Relaxed structures from a DFT study of an ordered monolayer of the alkyne C8H6 (R-C≡CH → RCC* + ½ H2, R = phenyl) on bare NiAl(110)

They can include metastable forms, forms that only their symmetry keeps from distorting, and reference structures, such as a clean host or a free molecule. Many lattices were held, and may come from another functional. Learned potentials proposed many of the starting structures, and made any amorphous part.

A slab (16 Al, 16 C, 10 H and 16 Ni atoms), relaxed in rev-vdW-DF2 with the first 16 atoms held:
58
Lattice="-5.7149 4.0411 0 -5.7149 -4.0411 0 0 0 30" pbc="T T F"
Ni -5.715 -2.02 1
Ni -2.857 -2.02 1
Al -10.001 0 1
Al -7.144 0 1
Al -4.286 0 1
Al -1.429 0 1
Ni -5.715 2.021 1
Ni -2.857 2.021 1
Al -7.144 -2.021 3.021
Al -4.286 -2.021 3.021
Ni -8.572 0 3.021
Ni -5.715 0 3.021
Ni -2.857 0 3.021
Ni 0 0 3.021
Al -7.144 2.021 3.021
Al -4.286 2.021 3.021
Al -9.991 0.019 5.049
Al -7.148 0.011 5.039
Al -4.276 0.019 5.049
Al -1.436 0.011 5.04
Ni -5.682 -2.01 5.075
Ni -2.896 -1.995 5.099
Ni -5.682 2.032 5.075
Ni -2.895 2.048 5.1
Al -7.136 -2.056 7.086
Ni -8.451 -0.054 7.112
Ni -5.759 -0.052 7.058
Ni -2.746 -0.051 7.117
Al -7.14 1.986 7.085
Ni -5.768 3.988 7.057
Al -4.295 -2.006 7.157
Al -4.295 2.044 7.16
C -10.167 0.163 8.313
C -4.459 0.185 8.325
C -9.114 0.691 8.905
C -3.401 0.7 8.916
H -6.716 1.845 9.65
H -6.714 -2.192 9.656
C -8.704 1.172 10.206
C -2.987 1.181 10.215
C -7.455 -2.258 10.46
C -7.458 1.777 10.453
H -10.583 0.577 11.09
H -4.867 0.593 11.101
C -9.621 1.059 11.276
C -3.903 1.072 11.286
C -7.149 -1.744 11.718
C -7.156 2.291 11.712
H -6.184 -1.259 11.881
H -6.192 2.778 11.876
C -3.589 -2.487 12.536
C -3.584 1.566 12.545
C -8.067 -1.848 12.766
C -8.075 2.184 12.758
H -4.312 -2.586 13.351
H -4.306 1.47 13.361
H -7.825 -1.438 13.749
H -2.121 -1.446 13.742

A slab (16 Al and 16 Ni atoms), relaxed in rev-vdW-DF2 with the first 16 atoms held:
32
Lattice="-5.7149 4.0411 0 -5.7149 -4.0411 0 0 0 30" pbc="T T F"
Ni -5.715 -2.02 1
Ni -2.857 -2.02 1
Al -10.001 0 1
Al -7.144 0 1
Al -4.286 0 1
Al -1.429 0 1
Ni -5.715 2.021 1
Ni -2.857 2.021 1
Al -7.144 -2.02 3.021
Al -4.286 -2.02 3.021
Ni -8.572 0 3.021
Ni -5.715 0 3.021
Ni -2.857 0 3.021
Ni 0 0 3.021
Al -7.144 2.021 3.021
Al -4.286 2.021 3.021
Ni -8.571 -2.019 5.033
Ni -5.713 -2.023 5.036
Ni -2.86 -2.019 5.032
Ni -5.72 2.021 5.027
Al -10.001 -0.002 5.063
Al -7.142 -0.001 5.065
Al -4.286 0.002 5.062
Al -1.428 0 5.066
Ni -5.715 -4.038 6.995
Ni -8.569 0.002 6.994
Ni -5.712 0.003 6.995
Ni -2.861 0.004 6.995
Al -7.145 -2.019 7.187
Al -4.284 -2.02 7.186
Al -7.144 2.023 7.191
Al -4.289 2.023 7.189

A slab (16 Al, 16 C, 10 H and 16 Ni atoms), relaxed in rev-vdW-DF2 with the first 16 atoms held:
58
Lattice="5.7149 0 0 0 8.0821 0 0 0 30" pbc="T T F"
Al 1.429 0 1
Al 4.286 0 1
Ni 0 2.021 1
Ni 2.857 2.021 1
Al 1.429 4.041 1
Al 4.286 4.041 1
Ni 0 6.062 1
Ni 2.857 6.062 1
Ni 0 0 3.021
Ni 2.857 0 3.021
Al 1.429 2.021 3.021
Al 4.286 2.021 3.021
Ni 0 4.041 3.021
Ni 2.857 4.041 3.021
Al 1.429 6.062 3.021
Al 4.286 6.062 3.021
Al 1.426 4.03 5.042
Al 4.295 4.021 5.049
Al 1.426 8.071 5.042
Al 4.295 8.063 5.05
Ni 2.887 2.009 5.07
Ni 5.68 1.994 5.098
Ni 2.887 6.05 5.069
Ni 5.68 6.035 5.098
Ni 0.118 0.052 7.12
Ni 2.809 0.052 7.075
Al 1.436 2.056 7.082
Ni 0.117 4.096 7.118
Ni 2.809 4.093 7.074
Al 1.436 6.096 7.082
Al 4.276 2.004 7.157
Al 4.275 6.046 7.154
C 4.122 3.865 8.331
C 4.123 7.907 8.331
C 5.186 3.362 8.922
C 5.188 7.411 8.926
H 1.877 2.218 9.651
H 1.881 6.269 9.65
C 5.613 2.901 10.224
C 5.615 6.945 10.226
C 1.148 2.301 10.464
C 1.151 6.346 10.463
H 3.746 3.511 11.122
H 3.748 7.55 11.127
C 4.712 3.034 11.305
C 4.714 7.072 11.307
C 1.469 1.813 11.728
C 1.471 5.849 11.725
H 2.436 1.33 11.889
H 2.439 5.367 11.883
C 5.047 2.565 12.569
C 5.049 6.596 12.569
C 0.566 1.941 12.786
C 0.567 5.971 12.782
H 4.336 2.679 13.392
H 4.338 6.705 13.393
H 0.821 1.554 13.775
H 0.822 5.576 13.769

A slab (16 Al and 16 Ni atoms), relaxed in rev-vdW-DF2 with the first 16 atoms held:
32
Lattice="5.7149 0 0 0 8.0821 0 0 0 30" pbc="T T F"
Al 1.429 0 1
Al 4.286 0 1
Ni 0 2.021 1
Ni 2.857 2.021 1
Al 1.429 4.041 1
Al 4.286 4.041 1
Ni 0 6.062 1
Ni 2.857 6.062 1
Ni 0 0 3.021
Ni 2.857 0 3.021
Al 1.429 2.021 3.021
Al 4.286 2.021 3.021
Ni 0 4.041 3.021
Ni 2.857 4.041 3.021
Al 1.429 6.062 3.021
Al 4.286 6.062 3.021
Ni 0 2.021 5.032
Ni 2.857 2.021 5.028
Ni 0 6.062 5.03
Ni 2.858 6.062 5.031
Al 1.429 0 5.068
Al 4.286 0 5.067
Al 1.429 4.041 5.067
Al 4.286 4.041 5.068
Ni 2.858 0 6.996
Ni 5.714 0.001 6.996
Ni 0.001 4.041 6.997
Ni 2.857 4.042 6.996
Al 1.429 2.021 7.199
Al 4.286 2.021 7.2
Al 1.428 6.062 7.199
Al 4.287 6.062 7.199

A slab (16 Al, 16 C, 10 H and 16 Ni atoms), relaxed in rev-vdW-DF2 with the first 16 atoms held:
58
Lattice="2.8575 8.0821 0 -5.7149 0 0 0 0 30" pbc="T T F"
Al -4.286 0 1
Al -1.429 0 1
Ni -2.857 2.021 1
Ni 0 2.021 1
Al -1.429 4.041 1
Al 1.429 4.041 1
Ni -2.858 6.062 1
Ni 0 6.062 1
Ni -2.857 0 3.021
Ni 0 0 3.021
Al -4.286 2.021 3.021
Al -1.429 2.021 3.021
Ni -2.857 4.041 3.021
Ni 0 4.041 3.021
Al -1.429 6.062 3.021
Al 1.429 6.062 3.021
Al -4.278 0.018 5.048
Al -1.415 4.038 5.045
Al 1.42 4.057 5.048
Al 1.426 8.073 5.035
Ni -2.87 2.031 5.074
Ni 0.011 2.029 5.077
Ni -2.825 6.056 5.07
Ni -0.04 6.079 5.105
Al -1.431 2.009 7.075
Ni -2.896 3.983 7.064
Ni 0.113 3.966 7.134
Al 1.442 6.014 7.1
Al -1.45 6.103 7.141
Ni 0.153 8.019 7.125
Ni 2.78 8.056 7.079
Al -4.283 1.973 7.159
C -4.419 0.022 8.315
C -1.61 4.32 8.333
C -3.367 0.48 8.958
C -0.498 4.593 8.963
H -0.942 1.541 9.689
H -3.748 4.044 9.988
C -2.946 0.942 10.255
C 0.016 4.942 10.262
C -1.679 1.505 10.499
C 1.302 4.56 10.687
H -1.821 5.934 10.817
H -4.845 0.417 11.144
C -0.835 5.618 11.163
C -3.864 0.859 11.328
C -1.353 1.998 11.762
H -0.378 2.464 11.924
C 1.7 4.811 12.001
H -3.029 4.483 12.332
C -0.423 5.873 12.465
C -3.523 1.326 12.591
C -2.268 1.901 12.814
C 0.845 5.463 12.892
H -1.092 6.397 13.152
H -4.247 1.252 13.407
H -2.006 2.283 13.804
H 1.166 5.656 13.919

A slab (16 Al and 16 Ni atoms), relaxed in rev-vdW-DF2 with the first 16 atoms held:
32
Lattice="2.8575 8.0821 0 -5.7149 0 0 0 0 30" pbc="T T F"
Al -4.286 0 1
Al -1.429 0 1
Ni -2.857 2.021 1
Ni 0 2.021 1
Al -1.429 4.041 1
Al 1.429 4.041 1
Ni -2.858 6.062 1
Ni 0 6.062 1
Ni -2.857 0 3.021
Ni 0 0 3.021
Al -4.286 2.021 3.021
Al -1.429 2.021 3.021
Ni -2.857 4.041 3.021
Ni 0 4.041 3.021
Al -1.429 6.062 3.021
Al 1.429 6.062 3.021
Ni -2.857 2.02 5.036
Ni 0.001 2.02 5.035
Ni -2.856 6.06 5.036
Ni 0 6.061 5.036
Al -4.286 0 5.065
Al -4.286 4.041 5.058
Al -1.428 4.04 5.064
Al 1.429 8.081 5.057
Ni -2.863 4.04 6.989
Ni 0.005 4.039 6.987
Ni 0.005 8.079 6.987
Ni 2.851 8.081 6.988
Al -4.287 2.017 7.196
Al -1.43 2.021 7.195
Al -1.429 6.059 7.187
Al 1.428 6.06 7.2

A slab (20 Al, 16 C, 10 H and 20 Ni atoms), relaxed in rev-vdW-DF2 with the first 20 atoms held:
66
Lattice="2.8575 8.0821 0 -5.7149 4.0411 0 0 0 30" pbc="T T F"
Ni -2.857 2.021 1
Ni 0 2.021 1
Al -4.286 4.041 1
Al -1.429 4.041 1
Al 1.429 4.041 1
Ni -2.857 6.062 1
Ni 0 6.062 1
Al -1.429 8.082 1
Al 1.429 8.082 1
Ni -2.858 10.103 1
Ni 0 0 3.021
Al -1.429 2.021 3.021
Ni -2.857 4.041 3.021
Ni 0 4.041 3.021
Al -4.286 6.062 3.021
Al -1.429 6.062 3.021
Al 1.429 6.062 3.021
Ni -2.857 8.082 3.021
Ni 0 8.082 3.021
Al -1.429 10.103 3.021
Ni -0.027 2.04 5.033
Al -4.294 4.046 5.015
Al 1.415 8.067 5.04
Ni -2.833 10.088 5.024
Al -1.433 4.027 5.072
Ni -2.838 6.047 5.072
Ni -0.029 6.025 5.125
Al -4.268 8.078 5.055
Al -1.409 8.073 5.065
Ni 0.001 10.094 5.113
Ni 0.003 0.042 6.962
Ni -3.065 4.043 7.1
Ni 0.201 4.151 7.131
Al -1.473 5.996 7.145
Al -4.336 6.08 7.11
Al 1.508 6.115 7.113
Ni -2.867 8.074 7.103
Ni 0.15 8.155 7.135
Al -1.416 2.067 7.152
Al -1.475 10.113 7.15
C -1.553 4.098 8.193
C -1.548 7.786 8.365
C -0.576 3.487 8.851
C -0.417 7.496 8.956
H 2.231 7.428 9.577
H -3.886 6.77 9.876
C -0.313 2.868 10.127
C 0.194 6.961 10.144
C 1.593 6.934 10.318
C -4.732 6.53 10.528
H -2.409 2.894 10.672
C -1.403 2.602 10.991
H -1.71 6.419 11.009
C -0.626 6.385 11.141
C 2.154 6.298 11.425
H -2.473 10.311 11.533
C -4.537 5.886 11.748
H -3.53 5.585 12.05
C -1.196 1.958 12.204
C -0.059 5.76 12.245
C 1.334 5.699 12.383
C 0.095 1.575 12.588
H -2.047 1.735 12.854
H -0.702 5.294 12.996
H 1.773 5.184 13.24
H 0.252 1.06 13.539

A slab (20 Al, 16 C, 10 H and 20 Ni atoms), relaxed in rev-vdW-DF2 with the first 20 atoms held:
66
Lattice="-8.5724 8.0821 0 -2.8575 -4.0411 0 0 0 30" pbc="T T F"
Ni -2.857 -2.02 1
Al -4.286 0 1
Al -1.429 0 1
Ni -8.572 2.021 1
Ni -5.715 2.021 1
Ni -2.858 2.021 1
Al -10.001 4.041 1
Al -7.144 4.041 1
Al -4.286 4.041 1
Ni -8.572 6.062 1
Al -4.286 -2.021 3.021
Al -1.429 -2.021 3.021
Ni -5.715 0 3.021
Ni -2.857 0 3.021
Ni 0 0 3.021
Al -7.144 2.021 3.021
Al -4.286 2.021 3.021
Ni -8.572 4.041 3.021
Ni -5.715 4.041 3.021
Al -7.144 6.062 3.021
Al -7.127 -0.003 5.041
Al -4.305 0.001 5.036
Ni -2.859 1.99 5.038
Ni -2.899 -2.028 5.09
Al -1.435 -0.018 5.075
Ni -8.55 2.025 5.092
Ni -5.712 2.048 5.054
Al -9.993 4.046 5.053
Al -7.125 4.059 5.064
Ni -8.569 6.075 5.096
Ni -5.709 0.001 7.006
Al -1.458 -1.99 7.119
Ni -3.057 -0.096 7.11
Al -7.081 2.074 7.139
Ni -11.252 3.988 7.13
Ni -8.652 4.034 7.136
Ni -5.489 4.098 7.121
Al -7.13 6.006 7.143
Al -4.397 -2.084 7.169
Al -4.277 1.999 7.157
C -1.587 -0.026 8.241
C -7.223 4.018 8.318
C -0.545 0.39 8.928
C -6.106 3.968 9.002
H -6.346 0.145 9.652
H -9.436 4.886 9.758
C -2.975 -3.202 10.225
C -5.526 3.876 10.31
C -6.995 -0.026 10.518
C -10.188 5.105 10.523
H -2.143 0.909 10.99
C -3.946 -2.953 11.222
H -7.439 3.512 11.263
C -6.366 3.642 11.425
C -6.465 -0.101 11.802
C -9.811 5.586 11.775
H -5.388 0.022 11.947
H -8.755 5.773 11.988
C -3.559 -2.476 12.47
C -5.825 3.56 12.703
C -2.207 -2.242 12.751
C -4.446 3.713 12.898
H -4.318 -2.283 13.232
H -6.481 3.371 13.556
H -1.91 -1.858 13.729
H -4.028 3.656 13.905

A slab (20 Al, 16 C, 10 H and 20 Ni atoms), relaxed in rev-vdW-DF2 with the first 20 atoms held:
66
Lattice="2.8575 8.0821 0 -5.7149 4.0411 0 0 0 30" pbc="T T F"
Ni -2.857 2.021 1
Ni 0 2.021 1
Al -4.286 4.041 1
Al -1.429 4.041 1
Al 1.429 4.041 1
Ni -2.857 6.062 1
Ni 0 6.062 1
Al -1.429 8.082 1
Al 1.429 8.082 1
Ni -2.858 10.103 1
Ni 0 0 3.021
Al -1.429 2.021 3.021
Ni -2.857 4.041 3.021
Ni 0 4.041 3.021
Al -4.286 6.062 3.021
Al -1.429 6.062 3.021
Al 1.429 6.062 3.021
Ni -2.857 8.082 3.021
Ni 0 8.082 3.021
Al -1.429 10.103 3.021
Al -4.286 4.041 5.039
Ni -2.84 6.033 5.024
Al -4.285 8.075 5.045
Al -1.43 8.089 5.045
Ni -2.876 10.13 5.023
Ni -2.829 2.02 5.083
Ni -0.027 2.021 5.086
Al -1.405 4.043 5.062
Ni 0 6.064 5.135
Al 1.406 8.081 5.063
Ni -2.858 8.082 6.988
Al -1.43 2.019 7.141
Ni -2.933 3.996 7.076
Ni -5.635 4.081 7.077
Al -4.239 6.068 7.11
Al -1.475 10.092 7.105
Ni 0.209 4.098 7.163
Al -1.494 6.009 7.152
Al 1.491 6.112 7.152
Ni -0.212 8.017 7.165
C -1.555 3.904 8.3
C 1.555 8.214 8.295
C -0.466 3.718 9.004
C 0.47 8.451 8.991
H -2.017 9.266 9.748
H -3.688 6.976 9.766
C 0.023 3.513 10.338
C -0.002 8.723 10.32
C -4.377 7.126 10.603
C -1.314 9.167 10.581
H -1.877 4.07 11.216
H 1.911 8.216 11.2
C -0.852 3.75 11.424
C 0.889 8.549 11.405
C -3.957 6.91 11.914
C -1.714 9.462 11.882
H -2.934 6.574 12.104
H -2.733 9.81 12.067
C -0.413 3.566 12.73
C 0.471 8.814 12.704
C -0.826 9.282 12.947
C 0.889 3.116 12.98
H 1.167 8.676 13.534
H -1.096 3.757 13.561
H -4.488 7.005 14.008
H -1.146 9.498 13.969
